Compound & System & Method & Remark & Result \\
\hline
clean (110) facet of W & reaction HfCl4 → HfCl3* + Cl* at a full inhibitor layer of 1-octanethiol (bound by OctSH → C8H17S* + ½ H2; 6.1 per nm²), less one molecule per cell,, 10 Pa gas pressure, 1.48 nm² cell & transition-state theory on rev-vdW-DF2//r2SCAN+rVV10 & not checked against measurements; from a constrained structure, not a true saddle; the inhibitors move aside, over an unknown barrier; the product can fall back, so it assumes a further step that takes 1 s; the top may be a constrained point on the way into the layer; with estimated vibrations & log10 of the net turnover frequency in s⁻¹ at 150 °C, neglecting competing reactions -13.9; log10 of the net turnover frequency in s⁻¹ at 250 °C, neglecting competing reactions -13.5; log10 of the net turnover frequency in s⁻¹ at 350 °C, neglecting competing reactions -13.6 \\
bare TiN(100) & reaction AlHMe2 → C2H6Al* + H* (by C-H scission, on the surface's metal atoms; AlHMe2 = hydridodimethylaluminium) at a full inhibitor layer of aniline (bound by aniline → C6H6N* + ½ H2; 4.5 per nm²), 1.78 nm² cell, gas at 10 Pa & transition-state theory on optB88-vdW//r2SCAN+rVV10 & not checked against measurements; an unconfirmed saddle; with estimated vibrations & log10 of the rate constant from the adsorbed state in s⁻¹ at 250 °C -11.0 \\
amorphous HfO$_2$ with 6.7 OH/nm² & HfCl4 adsorbed on a full inhibitor layer of 1,2-ethanedithiol (bound by ethanedithiol + OH* → C2H5S2* + H2O; 3.3 per nm²), less one molecule per cell,, 1.19 nm² surface unit cell & optB88-vdW//r2SCAN+rVV10 & not checked against measurements; one patch of a glass that a learned potential made & adsorption energy for molecular (undissociated) adsorption, negative if favourable -1.32 eV \\
amorphous SiO$_2$ with 4.1 OH/nm² & tris(tert-butoxy)(hydroxy)silane adsorbed on a full inhibitor layer of (dimethylamino)trimethylsilane (bound by SiMe3(NMe2) + H* → SiC3H9* + C2H7N; 2.8 per nm²), 1.45 nm² surface unit cell & optB88-vdW//r2SCAN+rVV10 & not checked against measurements; one patch of a glass that a learned potential made; the slab has a lower form & adsorption energy for molecular (undissociated) adsorption, negative if favourable -1.04 eV \\
bare Cu(110) & HfCl4 adsorbed on a full inhibitor layer of butanethiol (bound by BuSH → C4H9S* + ½ H2; 5.6 per nm²), 1.08 nm² cell & optB88-vdW//r2SCAN+rVV10 & not checked against measurements & adsorption energy for molecular (undissociated) adsorption, negative if favourable -0.45 eV \\
clean (0001) facet of Ru & reaction TiI4 → TiI3* + I* at a full inhibitor layer of aniline (bound by aniline → C6H6N* + ½ H2; 1.9 per nm²), 1.57 nm² surface unit cell & r2SCAN+rVV10 & not checked against measurements; from a constrained structure, not a true saddle; other bonds change too; the inhibitors move aside, over an unknown barrier & ΔE‡ relative to the separated reactants -4.67 eV \\